compound  symmetry  system  functional  remark  result
Ti-Fe-Al compound Ti3FeAl4  P4/mmm, No. 123  -  DFT-PBEsol  without LO-TO splitting  highest-frequency Γ mode without LO–TO splitting 357 1/cm
BiSSe3Tl2Y  Pm, No. 6  -  SevenNet-0 (machine-learned potential)  -  bulk modulus 35 GPa
Al-Ni-Cu compound AlNi2Cu3  P6/mmm, No. 191  -  DFT (r2SCAN)  -  D(E) averaged from about 0.2 eV below to about 0.2 eV above E_F 0.464 states/eV per atom
N4SiSnZn2  I-4, No. 82  -2% biaxial strain parallel to (001)  TM  -  calculated direct gap E_g,dir 1.594 eV